DFT results

- La<sub>2</sub>B<sub>4</sub>O<sub>8</sub>BrCl in No. 1: DFT (r2SCAN) mixing energy relative to LaB<sub>2</sub>O<sub>4</sub>Cl and LaB<sub>2</sub>O<sub>4</sub>Br in the P-1 structure 1.287 meV per atom